Relaxed structures from a DFT study of interstitial H near the interface of Al2O3 on Si(001)

They can include metastable forms and reference structures, such as a clean host or a free molecule. Learned potentials proposed many of the starting structures, and made any amorphous part.

A periodic cell (Al54H5O93Si104, charge -1), relaxed in r2SCAN:
256
Lattice="10.8885 0 0 0 10.8885 0 0.0498 0.3116 31.9149" pbc="T T T"
O 1.44 4.239 0.055
O 4.041 7.105 0.111
Si 0.229 5.293 0.533
Si 5.109 5.926 0.528
Si 6.009 10.431 0.5
Si 8.37 2.583 0.55
Si 7.745 8.768 0.648
Si 10.704 0.451 0.679
Si 2.562 3.19 0.698
Si 3.042 8.263 0.714
Si 6.874 1.341 1.847
Si 1.385 6.966 1.806
Si 6.811 6.976 1.843
Si 9.564 4.167 1.888
Si 9.506 9.706 1.885
Si 1.437 1.554 1.966
Si 4.112 4.344 1.979
Si 4.314 9.683 2.006
Si 2.852 0.165 3.245
Si 5.528 2.849 3.157
Si 8.213 5.599 3.175
Si 0.048 8.324 3.179
Si 0.017 2.863 3.334
Si 2.719 5.669 3.31
Si 8.221 0.146 3.354
Si 5.552 8.276 3.379
Si 4.173 1.55 4.608
Si 6.869 4.224 4.558
Si 1.399 4.26 4.65
Si 9.573 6.969 4.571
Si 1.431 9.681 4.564
Si 9.58 1.506 4.698
Si 4.118 6.964 4.682
Si 6.896 9.651 4.713
Si 0.088 0.132 5.984
Si 5.512 0.172 6
Si 2.793 2.893 5.976
Si 8.213 2.901 5.995
Si 0.042 5.628 5.984
Si 5.508 5.571 5.964
Si 2.768 8.348 5.995
Si 8.265 8.297 6.026
Si 1.439 1.515 7.338
Si 4.155 4.238 7.348
Si 6.869 6.933 7.347
Si 6.874 1.53 7.373
Si 9.586 4.258 7.353
Si 1.42 6.979 7.36
Si 4.136 9.698 7.356
Si 9.626 9.673 7.369
Si 2.785 0.164 8.72
Si 8.261 0.159 8.72
Si 0.067 2.876 8.697
Si 5.507 2.894 8.723
Si 2.802 5.61 8.705
Si 8.237 5.605 8.726
Si 0.082 8.333 8.745
Si 5.514 8.322 8.699
Si 4.154 1.519 10.065
Si 9.615 1.521 10.106
Si 1.433 4.239 10.052
Si 6.89 4.24 10.085
Si 4.165 6.967 10.084
Si 9.595 6.978 10.087
Si 1.424 9.71 10.107
Si 6.89 9.676 10.069
Si 5.545 0.181 11.409
Si 2.776 2.858 11.41
Si 0.066 5.595 11.411
Si 5.576 5.632 11.446
Si 2.795 8.339 11.429
Si 0.071 0.168 11.513
Si 8.229 2.871 11.46
Si 8.252 8.341 11.468
Si 4.209 4.193 12.694
Si 4.185 9.719 12.742
Si 6.902 1.481 12.848
Si 9.59 4.255 12.79
Si 1.399 6.98 12.758
Si 1.447 1.547 12.864
Si 6.94 6.979 12.871
Si 9.562 9.703 12.891
Si 2.873 5.6 13.943
Si 5.544 2.888 14.144
Si 5.563 8.435 14.122
Si 2.868 0.15 14.16
Si 10.898 2.908 14.184
Si 0.051 8.312 14.197
Si 8.225 0.184 14.339
Si 8.316 5.591 14.252
Si 1.493 4.345 15.307
Si 4.18 6.982 15.267
Si 1.423 9.734 15.464
Si 4.23 1.532 15.557
Si 6.902 4.184 15.552
Si 9.645 1.543 15.704
Si 9.613 6.987 15.705
Si 6.805 9.686 15.731
H 1.457 1.582 15.868
Si 2.386 2.567 16.495
Si 5.69 5.857 16.631
Si 2.694 8.161 16.607
Si 0.535 5.867 16.758
Si 0.147 10.986 16.969
Si 5.644 0.434 17.093
Si 8.03 2.695 17.062
Si 7.944 8.075 17.064
O 1.596 7.055 17.194
O 6.823 6.873 17.302
H 10.05 9.923 17.343
O 7.002 1.376 17.538
H 4.879 5.296 17.731
O 3.638 8.711 17.788
O 2.123 2.47 18.11
O 0.425 5.058 18.179
O 8.314 3.342 18.497
O 8.399 8.662 18.49
O 5.216 0.355 18.727
Al 1.502 0.763 19.035
Al 1.037 3.604 19.192
O 1.593 9.919 19.336
Al 7.009 0.874 19.431
Al 3.66 8.299 19.462
O 8.768 0.586 19.615
O 2.463 4.652 19.609
O 5.384 7.619 19.636
O 0.349 2.032 19.67
Al 1.139 6.018 19.748
O 5.387 4.701 19.823
O 7.896 5.603 19.863
Al 6.233 6.159 20.03
O 2.241 7.419 20.043
Al 8.629 9.612 19.966
Al 7.629 3.767 20.144
O 10.675 7.186 20.102
O 6.562 2.299 20.309
Al 4.358 0.227 20.369
O 2.821 1.08 20.358
Al 0.851 8.732 20.376
O 6.906 10.173 20.39
O 0.221 4.656 20.537
Al 9.838 1.589 20.607
Al 3.877 4.415 20.565
Al 9.104 6.611 20.701
O 4.246 9.423 20.704
O 10.174 9.613 20.804
Al 5.968 8.733 20.968
O 8.08 8.088 21.11
O 9.058 3.11 21.173
O 4.075 3.008 21.61
O 6.11 6.579 21.796
O 5.183 0.725 21.885
Al 2.708 1.884 21.94
Al 5.807 2.486 22.046
O 3.402 5.47 22.013
O 10.574 0.918 22.051
O 6.906 4.036 22.056
Al 10.423 4.395 22.122
O 1.359 9.175 22.133
O 9.069 5.667 22.237
O 1.462 3.118 22.359
Al 10.638 10.022 22.512
Al 4.65 6.443 22.745
O 6.18 9.113 22.74
O 7.33 1.648 22.896
Al 8.195 8.423 22.89
Al 6.638 10.91 22.86
Al 8.296 3.095 22.967
Al 2.158 4.624 22.965
O 0.705 5.587 23.036
Al 7.21 5.559 23.086
O 9.982 8.293 23.194
O 2.138 0.896 23.283
O 3.971 7.932 23.267
O 8.32 10.195 23.256
Al 2.417 8.723 23.409
Al 0.395 1.804 23.498
O 10.037 3.156 23.462
Al 10.89 6.966 23.931
O 5.27 2.729 23.954
O 5.472 5.567 24.002
O 7.644 7.131 23.964
O 10.741 10.796 24.249
O 7.923 4.33 24.314
Al 4.969 9.164 24.261
O 2.964 4.125 24.437
O 5.713 10.816 24.475
O 1.457 7.8 24.581
Al 4.734 4.196 24.698
O 3.179 9.744 24.699
Al 9.117 10.463 24.828
Al 2.119 0.421 25.038
Al 5.057 1.41 25.059
O 1.018 2.036 25.286
O 10.248 6.135 25.351
Al 8.856 5.049 25.581
Al 7.386 7.668 25.641
O 5.699 8.29 25.649
O 3.424 1.547 25.661
O 8.546 9.03 25.711
Al 2.309 3.119 25.833
O 8.547 0.593 26.184
Al 1.984 8.426 26.192
O 1.428 10.206 26.426
O 4.497 4.335 26.481
O 7.721 6.095 26.451
O 5.854 1.994 26.55
O 1.841 4.877 26.602
O 9.856 4.214 26.809
O 3.458 7.43 26.758
Al 0.266 5.736 26.908
Al 3.402 5.695 27.053
Al 7.338 1.358 27.164
O 0.783 7.511 27.184
Al 5.18 8.11 27.419
Al 8.221 9.745 27.364
O 2.749 2.861 27.706
Al 4.727 2.856 27.672
O 7.233 8.287 27.692
Al 0.404 10.858 27.726
Al 9.655 2.968 27.987
O 9.932 9.721 27.965
O 7.944 2.637 28.168
Al 7.606 6.587 28.173
O 7.043 10.882 28.216
O 10.609 1.516 28.325
O 5.642 6.532 28.257
O 4.672 9.415 28.395
Al 10.636 8.129 28.49
O 9.417 6.899 28.556
O 0.491 5.231 28.681
O 4.432 1.346 28.784
Al 1.893 4.194 28.787
O 3.314 5.265 28.834
Al 2.701 1.537 28.94
O 1.792 10.938 28.923
O 5.597 3.766 28.957
Al 5.451 10.745 29.125
O 7.949 5.216 29.292
Al 4.994 5.39 29.413
Al 7.28 3.626 29.529
Al 9.8 5.407 29.621
O 9.886 3.506 29.676
O 1.639 2.708 29.856
O 0.567 8.579 29.891
Al 10.854 2.081 30.166
Al 1.404 9.944 30.37
O 5.713 10.912 30.845
O 0.405 0.441 31.028
O 5.52 5.56 31.029
O 7.534 3.162 31.158
O 10.281 6.002 31.176
H 8.213 8.705 31.176
H 3.41 2.874 31.522
O 2.626 9.624 31.498
O 9.792 1.994 31.885

A periodic cell (Al54H5O93Si104, charge +1), relaxed in r2SCAN:
256
Lattice="10.8885 0 0 0 10.8885 0 0.0498 0.3116 31.9149" pbc="T T T"
O 1.434 4.223 0.014
O 4.005 7.065 0.1
Si 8.349 2.559 0.546
Si 0.223 5.277 0.519
Si 5.085 5.903 0.533
Si 5.979 10.41 0.487
Si 7.703 8.735 0.629
Si 10.669 0.414 0.672
Si 2.539 3.165 0.689
Si 3.017 8.233 0.701
Si 6.839 1.314 1.833
Si 1.359 6.94 1.8
Si 6.775 6.952 1.841
Si 1.401 1.525 1.949
Si 9.543 4.144 1.864
Si 9.463 9.667 1.868
Si 4.078 4.318 1.975
Si 4.282 9.655 1.99
Si 5.479 2.807 3.142
Si 2.805 0.124 3.223
Si 8.172 5.558 3.153
Si 10.886 8.282 3.162
Si 8.172 0.103 3.336
Si 10.861 2.826 3.313
Si 2.675 5.631 3.302
Si 5.504 8.241 3.368
Si 6.82 4.182 4.532
Si 1.379 9.64 4.541
Si 4.118 1.505 4.588
Si 1.347 4.216 4.632
Si 9.521 6.924 4.551
Si 9.529 1.467 4.671
Si 4.068 6.926 4.666
Si 6.845 9.611 4.697
Si 5.45 5.521 5.937
Si 0.028 0.087 5.954
Si 5.447 0.12 5.977
Si 2.728 2.838 5.954
Si 8.15 2.85 5.968
Si 10.867 5.575 5.96
Si 8.203 8.244 6.001
Si 2.703 8.298 5.972
Si 1.37 1.46 7.319
Si 6.805 1.478 7.342
Si 4.089 4.186 7.313
Si 9.515 4.204 7.325
Si 1.351 6.924 7.332
Si 6.803 6.881 7.322
Si 4.07 9.643 7.33
Si 9.562 9.626 7.329
Si 2.708 0.095 8.694
Si 8.183 0.095 8.677
Si 5.427 2.833 8.685
Si 10.871 2.815 8.671
Si 2.727 5.543 8.669
Si 8.159 5.542 8.698
Si 5.435 8.258 8.672
Si 10.891 8.278 8.702
Si 4.071 1.457 10.027
Si 1.351 4.178 10.017
Si 6.8 4.175 10.048
Si 9.509 6.934 10.041
Si 6.811 9.618 10.03
Si 9.521 1.452 10.069
Si 4.084 6.893 10.051
Si 1.347 9.629 10.076
Si 5.46 0.117 11.364
Si 2.68 2.78 11.372
Si 8.118 2.791 11.418
Si 5.478 5.55 11.416
Si 10.876 5.562 11.353
Si 2.708 8.246 11.404
Si 8.149 8.267 11.433
Si 10.865 10.972 11.459
Si 4.104 4.107 12.66
Si 9.485 4.222 12.675
Si 4.11 9.633 12.681
Si 1.346 1.448 12.812
Si 6.776 1.419 12.828
Si 1.324 6.888 12.761
Si 6.826 6.906 12.837
Si 9.47 9.628 12.838
Si 10.777 2.877 14.04
Si 2.765 5.459 13.96
Si 5.366 2.785 14.141
Si 5.435 8.342 14.102
Si 2.776 10.914 14.098
Si 8.201 5.49 14.176
Si 10.83 8.23 14.162
Si 8.108 10.975 14.268
Si 1.397 4.136 15.317
Si 4.051 6.881 15.268
Si 1.351 9.611 15.445
Si 9.448 1.609 15.526
Si 6.741 4.136 15.478
Si 4.036 1.403 15.573
Si 9.524 6.863 15.622
Si 6.71 9.599 15.678
Si 0.393 0.572 16.5
Si 2.125 2.291 16.6
Si 5.607 5.812 16.636
Si 0.41 5.706 16.704
Si 2.596 8.036 16.667
Si 7.84 2.685 16.988
Si 7.896 7.989 16.962
Si 5.558 0.325 17.063
O 6.765 6.819 17.31
O 1.477 6.906 17.398
O 6.916 1.304 17.468
H 4.809 5.235 17.732
O 3.617 8.578 17.777
H 10.893 0.235 17.898
O 2.257 2.566 18.248
O 0.286 4.949 18.161
O 8.512 8.664 18.309
O 8.062 3.324 18.429
O 5.218 0.199 18.696
H 9.181 0.249 18.758
O 1.796 10.305 19.186
Al 1.836 1.113 19.314
Al 1.035 3.741 19.291
Al 1.198 6.352 19.301
Al 6.909 0.879 19.405
O 8.738 0.691 19.495
Al 3.828 8.379 19.468
O 2.402 4.924 19.613
O 0.387 2.105 19.671
O 5.518 7.743 19.662
O 5.419 4.828 19.81
O 7.911 5.493 19.845
O 10.37 6.998 19.759
Al 9.289 8.442 19.856
O 2.175 7.719 19.96
Al 7.35 3.715 20.092
Al 6.349 6.255 20.081
O 6.298 2.26 20.286
Al 1.306 9.239 20.439
O 3.068 1.247 20.537
Al 9.497 5.636 20.527
Al 4.609 0.286 20.592
Al 9.856 1.634 20.602
O 0.064 4.635 20.571
Al 3.885 4.62 20.571
O 10.437 9.506 20.62
O 4.228 9.467 20.783
O 6.534 10.607 20.756
O 8.864 3.003 21.004
O 7.97 8.294 21.034
Al 6.119 8.848 21.012
O 4.134 3.309 21.739
O 6.219 6.626 21.826
O 10.609 0.854 21.962
O 6.894 4.08 22.023
O 3.489 5.745 21.961
Al 2.955 2.011 22.145
Al 5.786 2.599 22.204
O 1.608 3.359 22.23
O 1.489 9.43 22.199
O 4.91 0.941 22.253
O 9.222 5.434 22.265
Al 10.81 4.346 22.353
Al 10.588 9.997 22.49
O 7.356 1.711 22.841
Al 8.371 3.163 22.827
Al 4.77 6.585 22.804
Al 8.224 8.432 22.83
O 6.222 9.148 22.806
Al 6.686 10.971 22.789
Al 2.392 4.771 22.961
Al 7.274 5.558 23.101
O 0.89 5.684 23.11
O 10.048 8.277 23.06
O 8.416 10.215 23.151
O 2.108 1.061 23.362
O 10.125 3.033 23.364
O 4.026 8.021 23.361
Al 2.514 8.878 23.483
Al 0.355 1.623 23.604
O 7.756 7.131 23.933
O 5.551 5.624 24.025
Al 0.079 7.041 23.963
O 5.399 2.836 24.051
O 10.681 10.838 24.225
O 8.018 4.315 24.272
Al 5.064 9.272 24.316
O 3.072 4.153 24.426
O 5.906 10.88 24.541
O 1.481 7.972 24.599
O 3.322 9.94 24.674
Al 4.818 4.281 24.79
Al 9.051 10.524 24.803
Al 2.26 0.525 25.128
Al 5.175 1.465 25.092
O 10.281 6.171 25.334
O 1.057 2.048 25.377
Al 8.89 5.067 25.569
Al 7.425 7.675 25.622
O 5.742 8.296 25.648
O 3.527 1.669 25.691
O 8.546 9.068 25.658
Al 2.331 3.212 25.864
O 8.562 0.631 26.184
Al 1.989 8.446 26.27
O 7.729 6.091 26.42
O 1.492 10.246 26.415
O 4.504 4.394 26.54
O 1.861 4.957 26.501
O 5.907 2.055 26.598
O 9.889 4.235 26.796
O 3.474 7.466 26.771
Al 0.285 5.739 26.921
Al 3.375 5.732 27.099
Al 7.375 1.388 27.2
O 0.797 7.518 27.2
Al 8.238 9.765 27.344
Al 5.216 8.119 27.416
Al 4.726 2.875 27.693
O 7.286 8.286 27.666
Al 0.422 10.882 27.71
O 2.731 2.924 27.757
O 9.957 9.727 27.916
Al 9.695 2.995 27.995
O 7.986 2.665 28.189
Al 7.626 6.581 28.157
O 7.069 10.89 28.218
O 10.62 1.524 28.331
O 5.669 6.552 28.265
O 4.697 9.439 28.358
O 9.455 6.864 28.498
Al 10.627 8.139 28.486
O 0.535 5.208 28.678
O 4.426 1.354 28.767
O 3.312 5.303 28.877
O 1.795 10.934 28.919
Al 2.698 1.54 28.951
O 5.602 3.783 28.97
Al 1.92 4.192 28.956
Al 5.46 10.761 29.115
O 7.967 5.227 29.291
Al 5.012 5.411 29.423
Al 7.285 3.643 29.536
Al 9.82 5.404 29.617
O 9.92 3.517 29.69
O 1.645 2.668 29.919
O 0.541 8.578 29.893
Al 10.839 2.06 30.185
Al 1.391 9.937 30.367
O 5.69 10.912 30.834
O 0.379 0.413 31.023
O 5.537 5.552 31.039
O 7.525 3.152 31.152
O 10.29 6.018 31.162
H 8.165 8.661 31.159
H 3.419 2.85 31.537
O 2.615 9.598 31.484
O 9.763 1.962 31.875

A periodic cell (Al54H5O93Si104, charge +1), relaxed in r2SCAN:
256
Lattice="10.8885 0 0 0 10.8885 0 0.0498 0.3116 31.9149" pbc="T T T"
O 4.036 7.08 0.093
Si 8.361 2.561 0.549
Si 0.243 5.287 0.51
Si 5.106 5.909 0.527
Si 5.996 10.42 0.491
Si 7.729 8.755 0.629
Si 10.687 0.414 0.686
Si 2.564 3.187 0.677
Si 3.043 8.244 0.697
Si 6.856 1.327 1.839
Si 1.38 6.955 1.792
Si 6.803 6.964 1.83
Si 1.428 1.544 1.938
Si 9.568 4.153 1.858
Si 9.482 9.68 1.884
Si 4.098 4.335 1.976
Si 4.304 9.669 1.991
Si 5.507 2.832 3.144
Si 8.206 5.58 3.146
Si 2.836 0.151 3.22
Si 0.03 8.302 3.164
Si 8.197 0.126 3.344
Si 0.005 2.846 3.309
Si 2.701 5.655 3.301
Si 5.537 8.259 3.362
Si 6.853 4.211 4.53
Si 1.411 9.669 4.537
Si 4.148 1.532 4.589
Si 1.376 4.242 4.631
Si 9.553 6.947 4.551
Si 9.56 1.495 4.67
Si 4.099 6.954 4.663
Si 6.871 9.634 4.699
Si 5.487 5.556 5.936
Si 0.065 0.12 5.952
Si 5.481 0.153 5.979
Si 2.763 2.872 5.955
Si 8.188 2.885 5.967
Si 0.015 5.607 5.962
Si 2.742 8.335 5.969
Si 8.239 8.275 6.001
Si 1.405 1.497 7.319
Si 6.843 1.516 7.34
Si 4.126 4.224 7.311
Si 9.552 4.241 7.328
Si 6.84 6.917 7.324
Si 1.391 6.963 7.327
Si 4.104 9.681 7.334
Si 9.6 9.663 7.327
Si 2.747 0.14 8.697
Si 8.228 0.14 8.675
Si 0.026 2.859 8.673
Si 5.47 2.88 8.684
Si 2.771 5.59 8.667
Si 8.201 5.585 8.701
Si 0.049 8.322 8.698
Si 5.477 8.302 8.673
Si 4.112 1.509 10.025
Si 1.396 4.23 10.017
Si 9.558 6.979 10.037
Si 6.857 9.665 10.026
Si 9.563 1.502 10.07
Si 6.839 4.224 10.053
Si 4.128 6.939 10.054
Si 1.386 9.676 10.079
Si 5.51 0.174 11.354
Si 2.737 2.848 11.374
Si 8.165 2.848 11.422
Si 0.036 5.614 11.355
Si 5.527 5.606 11.426
Si 2.754 8.296 11.406
Si 8.202 8.317 11.424
Si 0.021 0.141 11.461
Si 4.155 4.173 12.684
Si 9.527 4.284 12.683
Si 4.166 9.691 12.668
Si 1.395 1.52 12.799
Si 6.817 1.478 12.826
Si 1.375 6.937 12.765
Si 6.891 6.963 12.838
Si 9.512 9.681 12.835
Si 10.833 2.948 14.04
Si 2.817 5.525 13.989
Si 10.875 8.284 14.15
Si 5.509 8.416 14.087
Si 2.839 10.995 14.066
Si 5.435 2.853 14.163
Si 8.261 5.559 14.201
Si 8.136 0.14 14.262
Si 1.429 4.21 15.342
Si 4.134 6.971 15.256
Si 1.423 9.676 15.381
Si 9.477 1.665 15.498
Si 6.804 4.203 15.525
Si 4.075 1.482 15.574
Si 9.588 6.934 15.639
Si 6.746 9.674 15.701
Si 0.453 0.632 16.399
Si 2.139 2.328 16.579
Si 5.663 5.899 16.648
Si 2.672 8.142 16.623
Si 0.509 5.83 16.727
Si 7.935 2.744 17.018
Si 7.959 8.067 16.968
Si 5.571 0.421 17.089
O 1.569 7.026 17.199
O 6.832 6.896 17.298
O 6.961 1.368 17.511
H 0.143 0.359 17.842
H 4.87 5.352 17.766
O 3.615 8.714 17.798
O 0.404 5.072 18.179
O 2.143 2.437 18.25
O 8.562 8.726 18.315
O 8.337 3.315 18.457
H 9.328 0.902 18.607
O 5.199 0.378 18.767
Al 1.61 0.934 19.269
Al 0.958 3.712 19.271
O 1.494 10.113 19.27
O 8.858 0.747 19.441
Al 6.975 0.853 19.377
Al 3.777 8.267 19.451
O 0.315 2.101 19.724
O 2.381 4.728 19.708
Al 1.149 6.156 19.692
O 5.479 7.621 19.663
O 5.353 4.755 19.829
O 7.956 5.529 19.887
O 10.699 7.336 20.036
O 2.269 7.541 20.012
Al 8.684 9.285 19.952
Al 6.31 6.136 20.104
Al 7.708 3.724 20.152
O 6.636 2.273 20.307
O 7.089 10.131 20.272
Al 4.371 0.277 20.444
Al 0.882 8.866 20.353
O 10.888 4.899 20.517
O 2.834 1.111 20.552
Al 3.866 4.469 20.607
Al 9.886 1.591 20.74
Al 9.323 6.357 20.709
O 4.303 9.455 20.664
O 10.151 9.733 20.783
Al 6.012 8.795 20.943
O 8.185 7.949 21.079
O 9.11 3.088 21.211
O 4.122 3.042 21.638
O 6.177 6.557 21.845
O 5.316 0.713 21.875
Al 2.665 2.065 22.047
O 3.459 5.556 22.029
O 10.614 0.911 22.136
Al 5.866 2.496 22.076
O 1.471 3.389 22.123
O 6.953 4.019 22.06
O 1.369 9.265 22.123
Al 10.586 4.372 22.213
O 9.127 5.586 22.326
Al 10.59 10.005 22.552
O 6.253 9.133 22.693
Al 4.721 6.479 22.798
O 7.433 1.649 22.912
Al 8.233 8.362 22.863
Al 6.728 10.924 22.904
Al 8.366 3.123 23
Al 2.223 4.739 22.988
Al 7.254 5.535 23.118
O 0.766 5.668 23.076
O 10.025 8.281 23.176
O 8.397 10.157 23.226
O 4.007 7.974 23.264
O 2.074 1.117 23.39
Al 2.447 8.787 23.4
O 10.125 3.123 23.523
Al 0.295 1.659 23.742
O 5.324 2.702 23.955
O 5.494 5.539 24.035
Al 10.924 7.001 23.996
O 7.667 7.121 23.976
O 7.957 4.305 24.342
Al 5 9.203 24.258
O 10.7 10.798 24.311
O 2.975 4.028 24.382
O 5.812 10.823 24.494
O 1.491 7.886 24.598
O 3.264 9.899 24.554
Al 4.738 4.159 24.706
Al 9.075 10.445 24.865
Al 2.229 0.462 25.121
Al 5.128 1.409 25.098
O 10.253 6.145 25.375
O 1.025 1.984 25.467
Al 8.869 5.047 25.614
O 5.693 8.288 25.635
O 3.497 1.594 25.725
Al 7.376 7.651 25.658
O 8.526 9.017 25.718
Al 2.31 3.161 25.901
O 8.541 0.599 26.186
Al 1.964 8.38 26.269
O 1.506 10.178 26.426
O 4.446 4.3 26.477
O 1.848 4.924 26.485
O 7.707 6.073 26.453
O 5.896 2.011 26.575
O 9.875 4.204 26.823
O 3.456 7.418 26.766
Al 0.28 5.697 26.93
Al 3.374 5.677 27.082
Al 7.362 1.355 27.205
O 0.774 7.477 27.212
Al 5.176 8.092 27.42
Al 8.218 9.721 27.39
Al 4.709 2.832 27.68
O 7.229 8.259 27.688
Al 0.425 10.849 27.713
O 2.706 2.896 27.777
O 9.95 9.7 27.93
Al 9.682 2.956 28.01
O 7.969 2.632 28.194
O 5.63 6.511 28.249
Al 7.6 6.558 28.181
O 7.05 10.862 28.229
O 10.606 1.486 28.346
O 4.669 9.413 28.366
O 9.421 6.859 28.536
Al 10.62 8.109 28.506
O 0.526 5.187 28.687
O 4.415 1.327 28.764
O 3.3 5.263 28.866
O 1.79 10.911 28.923
Al 2.688 1.516 28.967
O 5.586 3.754 28.95
Al 1.903 4.167 28.993
Al 5.44 10.732 29.125
O 7.949 5.197 29.299
Al 4.992 5.378 29.423
Al 7.265 3.613 29.538
Al 9.803 5.381 29.626
O 9.914 3.493 29.695
O 1.635 2.638 29.944
O 0.553 8.553 29.899
Al 10.827 2.031 30.198
Al 1.392 9.917 30.375
O 5.693 10.909 30.837
O 0.376 0.389 31.034
O 5.532 5.537 31.032
O 7.527 3.134 31.154
O 10.292 6.009 31.158
H 8.199 8.694 31.157
H 3.451 2.887 31.519
O 2.638 9.602 31.474
O 9.775 1.956 31.881
O 1.515 4.559 31.904
